Simulation summary

We ran SevenNet-l3i5 (machine-learned potential) on Mn4Ru2SiGe in P-4m2 and found that its energy of mixing from Mn2RuSi and Mn2RuGe in the F-43m structure is 7.989 meV/atom.